{"compound": "α-cristobalite SiO2(101) with a single-silanol surface concentration of 4.9 × 10¹⁴ cm⁻²", "system": "reaction O-SiHCl2* + H2 → O-SiH2Cl* + HCl (co-reactant's ligand exchange; following O-H* + SiHCl3 → O-SiHCl2* + HCl; the grafted Si is bonded to one O of the surface), 1.63 nm² supercell", "method": "transition-state theory on r2SCAN+rVV10", "remark": "this method missed its lab check on barriers", "log10 reaction rate (s⁻¹ per free site, from the gas, 1 Torr, 100 °C)": -23.5, "log10 reaction rate (s⁻¹ per free site, from the gas, 1 Torr, 200 °C)": -17.7, "log10 reaction rate (s⁻¹ per free site, from the gas, 1 Torr, 300 °C)": -13.9, "log10 reaction rate (s⁻¹ per free site, from the gas, 1 Torr, 400 °C)": -11.2}
{"compound": "Si(100)-(2×1):H (one H per dimer atom)", "system": "reaction Si-H* + SiH3(NMe2) → Si-SiH3* + HNMe2 (ligand exchange on a hydrogen-ended surface), 1.18 nm² supercell", "method": "transition-state theory on rev-vdW-DF2//r2SCAN+rVV10", "remark": "not checked against measurements", "log10 reaction rate (s⁻¹ per free site, from the gas, 1 Torr, 100 °C)": -7.7, "log10 reaction rate (s⁻¹ per free site, from the gas, 1 Torr, 200 °C)": -6.0, "log10 reaction rate (s⁻¹ per free site, from the gas, 1 Torr, 300 °C)": -4.8, "log10 reaction rate (s⁻¹ per free site, from the gas, 1 Torr, 400 °C)": -4.0, "common logarithm of the rate coefficient in s⁻¹ for reaction from the adsorbed state at T = 100 °C": -0.9, "common logarithm of the rate coefficient in s⁻¹ for reaction from the adsorbed state at T = 200 °C": 1.7}